[HSE] monoclinic ZrO2 (P21/c), La on Zr's site next to Nb on Zr's site, charge +1, spin 1/2, about C1 symmetry, nucleus: Zr with 7 O at 2.01 to 2.50 Å, 2.21 Å from the atom with the most spin (remark: a lower, rearranged state exists; the isotropic part is numerically unsure by about 3 MHz; the isotropic part lacks core polarization): isotropic ⁹¹Zr hyperfine coupling a = 16.4 MHz
[PBEsol on HSE06 geometries] ordered Hf0.5Zr0.5O2 (Pc), tungsten on the hafnium site (W_Hf), polar orthorhombic phase, Hf and Zr in alternate (001) planes, charge +1, spin 1/2, about C1 symmetry, nucleus: Zr with 7 O at 2.02 to 2.27 Å, 3.42 Å from the atom with the most spin (remark: hardly checked against measurements for such a metal; the isotropic part is numerically unsure by about 3 MHz; the isotropic part lacks core polarization): isotropic ⁹¹Zr hyperfine coupling a = -7.25 MHz
[DD-PBE0 on HSE06 geometries] zircon (ZrSiO4), lanthanum on the zirconium site next to the hydrogen interstitial (La_Zr–H_i), charge +1, spin 1/2, about C1 symmetry, nucleus: Zr with 8 O at 2.06 to 2.30 Å, 2.22 Å from the atom with the most spin (remark: this charge is never the stable one; the isotropic part is numerically unsure by about 3 MHz; the isotropic part lacks core polarization): isotropic ⁹¹Zr hyperfine coupling a = 10.1 MHz